First-principles data

crystal; symmetry; theory; remark; result
Rb2TlYCl6; P21/c; r2SCAN+rVV10; -; "electron effective mass for density of states calculations 1.1 m₀; N_c at 300 K 2.9e+19 cm^-3; splitting between the lowest and second-lowest conduction bands 0.03 eV; m_h* 2.2 m₀; DOS effective mass m*_DOS (holes) 3.8 m₀; effective density of states in the valence band at 300 K 1.8e+20 cm^-3"
hexagonal Y6NiAs2; P-62m, hexagonal; DFT (r2SCAN); -; "Ni-site V_zz 6.60 ×10²¹ V/m²; asymmetry parameter η of the Ni EFG tensor 0.00; Ni quadrupolar coupling constant C_Q (absolute value) 25.9 MHz; maximum nickel nuclear quadrupole resonance (NQR) frequency 12.9 MHz; As-site V_zz -2.23 ×10²¹ V/m²; asymmetry parameter η of the As EFG tensor 0.00"
MgHf3Pd4; P4/mmm; DFT (r2SCAN); -; "5d orbital population per Hf atom (occupied states) 2.9; Hf 5d-band center vs. E_F (occupied states) -2.87 eV; 4d orbital population per Pd atom (occupied states) 9.2; Pd 4d-band center vs. E_F (occupied states) -3.96 eV"
trigonal LiGaSiF6; P312, trigonal; hybrid DFT (HSE06); -; calculated electronic band gap 5.87 eV
V3Cr2Ga; P4/mmm; DFT (r2SCAN); -; volume per atom 13.3 Å³/atom
tetragonal Ba5Sn3; I4/mcm, tetragonal; DFT (r2SCAN); -; "NN Sn–Sn separation 2.93 Å; shortest Ba–Sn bond length 3.58 Å"
trigonal Zr2NiZn6; P-3m1, trigonal; DFT (r2SCAN); -; "mean Bader atomic volume of zirconium 15.7 Å^3; mean Bader atomic volume of nickel 14.5 Å^3; mean Bader atomic volume of zinc 15.5 Å^3"
RhZn2In; I-4m2; DFT (r2SCAN); -; incompressibility 134 GPa
monoclinic CaCN2; P21/c, monoclinic; DFT (r2SCAN); -; "electron effective mass at 3° from the c axis 1.6 m₀; electron effective mass along b 1.8 m₀; effective electron mass at 3° to the a* axis 1.8 m₀"
orthorhombic K2Mn3(SO4)3(OH)2·2H2O; Cmc21, orthorhombic; r2SCAN+U shifted to the HSE06 gap; -; "direct absorption onset at α = 1 μm⁻¹ 6.24 eV; calculated E_onset − E_g 1.15 eV; direct absorption onset at α = 10 μm⁻¹ 8.05 eV; absorption coefficient at 589 nm from direct transitions 0.00 per μm; theoretical maximum power conversion efficiency of a 0.5 μm thick solar cell from direct absorption 0.0 %"
monoclinic Ni3Rh2Pt4; C2/m, monoclinic; DFT (r2SCAN); -; "PDOS(E_F) of nickel 3d orbitals per eV per atom of Ni 1.04; PDOS(E_F) of rhodium 4d orbitals per eV per atom of Rh 1.16; PDOS(E_F) of platinum 5d orbitals per eV per atom of Pt 0.70"
CrNi6Zn; P4/mmm; DFT (r2SCAN); -; volume per atom 10.9 Å³/atom
triclinic C16H20NiO10; P-1, triclinic; r2SCAN+rVV10; -; incompressibility 25 GPa
monoclinic VO2Te; C2/m, monoclinic; r2SCAN+U; -; "optical absorption per unit volume of a small spherical particle in water between 400 and 700 nm 28 μm²/μm³; optical absorption per unit volume of a small spherical particle in water between 700 and 1350 nm 4.2 μm²/μm³"
SrCaCd2Pb2; P3m1; DFT (r2SCAN); -; "CIELAB lightness L* 85; a* (CIELAB colour) -1; CIE b* 1; chroma (C*_ab) 2"
cubic VCo; Pm-3m, cubic; DFT (r2SCAN); -; "m(V) 0.48 μB; m(Co) 1.56 μB"
trigonal BaTaVO6; P3, trigonal; DFT (r2SCAN); -; "calculated E_g (direct) 2.93 eV; calculated band gap including spin-orbit coupling 2.90 eV"
C18H30Cl2O2P2PtS2; P-1; r2SCAN+rVV10; -; "hull distance 104 meV atom⁻¹; cohesive energy E_c 4.40 eV atom⁻¹; crystallographic density D_x 1.99 g/cm³; formation energy with SOC -0.252 eV atom⁻¹"
tetragonal Y2MgNi3Ge4; P-4m2, tetragonal; DFT (r2SCAN); -; "PDOS(E_F) of yttrium 4d orbitals per eV per atom of Y 0.39; PDOS(E_F) of nickel 3d orbitals per eV per atom of Ni 0.45; PDOS(E_F) of germanium 4s orbitals per eV per atom of Ge 0.043; PDOS(E_F) of germanium 4p orbitals per eV per atom of Ge 0.27"
MgPa4O10; I4/m; DFT (r2SCAN); -; "PDOS(E_F) of protactinium 6d orbitals per eV per atom of Pa 0.073; PDOS(E_F) of protactinium 5f orbitals per eV per atom of Pa 1.37; PDOS(E_F) of oxygen 2p orbitals per eV per atom of O 0.020"
monoclinic Tl3P11; Cm, monoclinic; r2SCAN+rVV10 shifted to the HSE06 gap; -; "static index of refraction (electronic only) 3.64; high-frequency dielectric constant ε_∞ 13.2; real part of the complex refractive index at 589 nm 3.91; double refraction at long wavelengths 0.025; birefringence at 589 nm 0.696; direct absorption onset at α = 1 μm⁻¹ 1.20 eV"
orthorhombic Ni2InSn; Pmm2, orthorhombic; DFT (r2SCAN); -; "width of the energy range where the principal components of Re ε differ in sign 0.00 eV; mean ε2 over 800–2500 nm (interband only, no Drude term) 32"
tetragonal Zr2Pd2In; P4/mbm, tetragonal; DFT (r2SCAN); -; "absorptive part of the interband relative permittivity at 0.5 eV 48; absorptive part of the interband relative permittivity at 0.75 eV 32; absorptive part of the interband relative permittivity at 1 eV 31; absorptive part of the interband relative permittivity at 1.25 eV 40; absorptive part of the interband relative permittivity at 1.5 eV 24; absorptive part of the interband relative permittivity at 2 eV 22"
trigonal KMnAcCl6; P-31c, trigonal; r2SCAN with spin–orbit coupling; -; "magneto-crystalline anisotropy energy density K_MCA -0.017 MJ/m³; anisotropy energy E_ani -0.030 meV per magnetic atom"
tetragonal Y2Pt3CuGa4; P-4m2, tetragonal; DFT (r2SCAN); metallic, and in good metals electrons carry most of the heat; "ratio of bulk modulus to shear modulus 5.25; compressional wave velocity 4.02 km/s; shear sound velocity 1.57 km/s; mean sound speed 1.78 km/s; Debye temperature T_D 201 K; minimal lattice thermal conductivity (k_min) 0.58 W/(m·K)"
orthorhombic RbMgAuSe2; Cmme, orthorhombic; hybrid DFT (HSE06); -; calculated electronic band gap 2.92 eV
orthorhombic Sr4FePtO8; Cmmm, orthorhombic; r2SCAN+U; -; "net magnetization 0.30 T; spin polarisation at the Fermi level -26 %"
orthorhombic Ca2Fe5B4; Fmmm, orthorhombic; DFT (r2SCAN); -; volume per atom 12.1 Å³/atom
orthorhombic Ag2Nb3TeS6; Amm2, orthorhombic; DFT (r2SCAN); -; "4d orbital population per Ag atom (occupied states) 9.9; Ag 4d-band center vs. E_F (occupied states) -3.77 eV; 4d orbital population per Nb atom (occupied states) 4.2; 5s orbital population per Te atom (occupied states) 1.9; Te 5s-band center vs. E_F (occupied states) -10.86 eV; 5p orbital population per Te atom (occupied states) 4.2"
rhombohedral Gd6BCl12; R-3, rhombohedral; r2SCAN+rVV10; -; "m* of holes parallel to the (001) plane 1.9 m₀; hole effective mass along the c axis 1.9 m₀"
Co2HfGe; Fm-3m; DFT (r2SCAN); -; "PDOS(E_F) of cobalt 3d orbitals per eV per atom of Co 0.14; PDOS(E_F) of hafnium 5d orbitals per eV per atom of Hf 0.24; PDOS(E_F) of germanium 4s orbitals per eV per atom of Ge 0.007; PDOS(E_F) of germanium 4p orbitals per eV per atom of Ge 0.091"
hexagonal CsSmO2; P63/mmc, hexagonal; DFT (r2SCAN); -; "m* of holes parallel to the (001) plane 3.5 m₀; hole effective mass along the c axis 1.7 m₀"